Simulation summary

orthorhombic LuMn$_{2}$ (#63) by r²SCAN -> bulk modulus 59 GPa
rhombohedral SrZnCr$_{2}$O$_{8}$ (#148) by r²SCAN -> bulk modulus 62 GPa
rhombohedral Sr$_{6}$Mg$_{7}$ (#166) by r²SCAN -> bulk modulus 22 GPa
trigonal Ti$_{8}$Ge$_{2}$C$_{3}$N$_{3}$ (#164) by r²SCAN -> bulk modulus 214 GPa
tetragonal NiPd$_{3}$S$_{4}$ (#84) by r²SCAN -> bulk modulus 125 GPa
tetragonal Sr$_{2}$Cu$_{3}$AgAs$_{4}$ (#115) by r²SCAN -> bulk modulus 79 GPa
Cs3ZnCl5 (I4/mcm) by r²SCAN+rVV10 -> bulk modulus 17 GPa
trigonal AgZnCrF$_{6}$ (#163) by r²SCAN+U -> bulk modulus 57 GPa
tetragonal Mg$_{6}$NiCoO$_{8}$ (#123) by r²SCAN+U -> bulk modulus 176 GPa
tetragonal MgGa$_{2}$Se$_{4}$ (#111) by r²SCAN+rVV10 -> bulk modulus 45 GPa
monoclinic Sc$_{2}$Se$_{3}$ (#11) by r²SCAN+rVV10 -> bulk modulus 48 GPa
monoclinic BaSn$_{2}$O$_{3}$ (#15) by r²SCAN -> bulk modulus 44 GPa
rhombohedral ZnHfO$_{3}$ (#167) by r²SCAN -> bulk modulus 204 GPa
cubic CaMo$_{2}$O$_{4}$ (#227) by r²SCAN+U -> bulk modulus 148 GPa
filled skutterudite PrOs$_{4}$Sb$_{12}$ by r²SCAN -> bulk modulus 110 GPa
orthorhombic BaY$_{2}$ZnO$_{5}$ (#62) by r²SCAN -> bulk modulus 138 GPa
rhombohedral Cu$_{3}$Ir$_{3}$S$_{8}$ (#166) by r²SCAN -> bulk modulus 114 GPa
FeOCl-type ZrNBr by r²SCAN+rVV10 -> bulk modulus 43 GPa
orthorhombic MnInZrS$_{3}$ (#63) by r²SCAN -> bulk modulus 34 GPa
tetragonal NbNi$_{3}$Al$_{2}$ (#123) by r²SCAN -> bulk modulus 188 GPa
tetragonal MgIr$_{3}$In$_{2}$ (#123) by r²SCAN -> bulk modulus 187 GPa
Sr2Pt4InGa3 (P-4m2) by r²SCAN -> bulk modulus 101 GPa
monoclinic AuSc$_{6}$Se$_{3}$S$_{2}$ (#12) by r²SCAN -> bulk modulus 86 GPa
Sr3SiO5 (I4/mcm) by r²SCAN -> bulk modulus 95 GPa
cubic Ba$_{4}$As$_{3}$ (#220) by r²SCAN+rVV10 -> bulk modulus 35 GPa
monoclinic Fe$_{2}$Ni$_{8}$Al (#12) by r²SCAN -> bulk modulus 199 GPa
tetragonal La$_{2}$Ni$_{3}$RuSn$_{4}$ (#115) by r²SCAN -> bulk modulus 107 GPa
tetragonal Ca$_{2}$HfPt$_{7}$P$_{3}$ (#119) by r²SCAN -> bulk modulus 164 GPa
orthorhombic CsGdCdSe$_{3}$ (#63) by r²SCAN+rVV10 -> bulk modulus 27 GPa
rhombohedral Ba$_{2}$Re$_{6}$S$_{11}$ (#167) by r²SCAN -> bulk modulus 62 GPa
MoNi6Pd (P4/mmm) by r²SCAN -> bulk modulus 223 GPa
orthorhombic V$_{2}$Ru$_{5}$Si (#55) by r²SCAN -> bulk modulus 289 GPa